## TiMoC2 (space group R-3m), +1.2% uniaxial strain along [0001]
DFT-r2SCAN results
⟨ε_⊥⟩: -0.273 %